DFT results

Formula; Symmetry; Theory; Result; lab value
orthorhombic FeLuH5; Cmcm; r2SCAN; "dE_g/dP 0.9 meV/GPa; calculated band-gap deformation potential dE_g/d ln V -0.09 eV; calculated dE_g^dir/d ln V -0.19 eV; bulk modulus of elasticity 93.7 GPa"; -
orthorhombic AgCaP; Pnma; r2SCAN; "dE_g/dP 33.1 meV/GPa; calculated band-gap deformation potential dE_g/d ln V -2.41 eV; calculated dE_g^dir/d ln V -2.84 eV; bulk modulus of elasticity 72.7 GPa"; -
monoclinic TiHfCa2O6; P2_1/c; r2SCAN; "dE_g/dP 13.0 meV/GPa; calculated band-gap deformation potential dE_g/d ln V -2.33 eV; calculated dE_g^dir/d ln V -2.33 eV; bulk modulus of elasticity 180 GPa"; -
BeP2; P21/c; r2SCAN; "dE_g/dP -17.0 meV/GPa; calculated band-gap deformation potential dE_g/d ln V 1.48 eV; calculated dE_g^dir/d ln V 1.12 eV; bulk modulus of elasticity 86.8 GPa"; -
rhombohedral MoSr3O6; R-3; r2SCAN; "dE_g/dP 16.7 meV/GPa; calculated band-gap deformation potential dE_g/d ln V -1.70 eV; calculated dE_g^dir/d ln V -1.72 eV; bulk modulus of elasticity 102 GPa"; -
triclinic AuS2O6F2; P-1; r2SCAN+rVV10; "dE_g/dP -6.9 meV/GPa; calculated band-gap deformation potential dE_g/d ln V 0.10 eV; calculated dE_g^dir/d ln V 0.06 eV; d ln M/d ln V 0.00; bulk modulus of elasticity 14.5 GPa"; -
C4H8Cl3GaO; P21/m; r2SCAN+rVV10; "dE_g/dP 38.8 meV/GPa; calculated band-gap deformation potential dE_g/d ln V -0.42 eV; calculated dE_g^dir/d ln V 0.64 eV; bulk modulus of elasticity 10.9 GPa"; -
orthorhombic SnPdS; Pca2_1; r2SCAN; "dE_g/dP 20.2 meV/GPa; calculated band-gap deformation potential dE_g/d ln V -2.11 eV; calculated dE_g^dir/d ln V 0.24 eV; bulk modulus of elasticity 104 GPa"; -
tetragonal Be2Eu2GeO7; P-42_1m; r2SCAN; "dE_g/dP 4.4 meV/GPa; calculated band-gap deformation potential dE_g/d ln V -0.68 eV; calculated dE_g^dir/d ln V -0.76 eV; d ln M/d ln V 0.13; bulk modulus of elasticity 153 GPa"; -
chalcopyrite Ga0.5Al0.5N; -; r2SCAN; "dE_g/dP 38.2 meV/GPa; calculated band-gap deformation potential dE_g/d ln V -7.79 eV; calculated dE_g^dir/d ln V -7.79 eV; bulk modulus of elasticity 204 GPa"; Ga0.5Al0.5N (alloy, P63mc): pressure slope of the gap = 40 meV/GPa
monoclinic Nb2CrO6; C2/c; r2SCAN+U; "dE_g/dP 4.4 meV/GPa; calculated band-gap deformation potential dE_g/d ln V -0.48 eV; calculated dE_g^dir/d ln V -0.42 eV; d ln M/d ln V 0.08; bulk modulus of elasticity 108 GPa"; -
orthorhombic MgAg2F4; Cmmm; r2SCAN; "dE_g/dP -9.4 meV/GPa; calculated band-gap deformation potential dE_g/d ln V 0.62 eV; calculated dE_g^dir/d ln V -1.11 eV; bulk modulus of elasticity 66.5 GPa"; -